Compound & Symmetry & Theory & Remark & Result \\
\hline
Tb6CrBiTe & P-6 & DFT-r2SCAN & - & density 8.60 g/cm³; states at Fermi level 0.375 per eV per atom \\
Ag4CoS3 & Cc & r²SCAN+rVV10 & - & volume 19 Å³ per atom \\
ScZr6TiB16 & P6/mmm & DFT-r2SCAN & - & magnetic moment 0.0 μB per atom \\
NiBeSi & Pnma & DFT-r2SCAN & - & shear modulus 97 GPa; Young's modulus 247 GPa \\
La2Mg2Te5 & Cmc2_1 & r²SCAN+rVV10 & - & calculated least direct gap 1.32 eV \\
CeSm2Ru2 & C2/c & DFT-r2SCAN & 4f moments left out & magnetic moment 0.0 μB per atom \\
Zr2SiN4 & P2_1/m & DFT-r2SCAN & - & volume 12 Å³ per atom \\
Ag3ScO3 & P-3m1 & DFT-r2SCAN & - & density 6.47 g/cm³; energy above competing phases 39 meV/atom; cohesive energy 4.47 eV/atom \\
Ba2WS5 & P21/c & DFT-r2SCAN & - & calculated band gap 1.1 eV \\
GeO & Pnma & r²SCAN+rVV10 & - & bulk modulus 37 GPa \\
C14H6N6Se & P-1 & G0W0 from r²SCAN & - & calculated excess of the least direct gap over the band gap by G0W0, before the exciton 0.09 eV \\
ScMg2Si2 & P6_3/mmc & DFT-r2SCAN & - & volume 25 Å³ per atom \\